DFT results

Within HSE06 hybrid DFT, InAl4AsSb2P2 (Imm2, No. 44) is found to have a mean distance from P to its 4 nearest neighbours of 2.453 Å.
Zn2Sn2AsP2Sb (P1, No. 1) was studied in r2SCAN meta-GGA, where its mean distance from P to its 4 nearest neighbours equals 2.463 Å.
Within r2SCAN meta-GGA, CdIn2SnAs2P2 (Fmm2, No. 42) is found to have a mean distance from P to its 4 nearest neighbours of 2.567 Å.